Calculated properties

Task: estimate the LDA result for Au3VS3Te in R3m (remark: doubtful).
Answer: CBM effective mass 1.77 m_e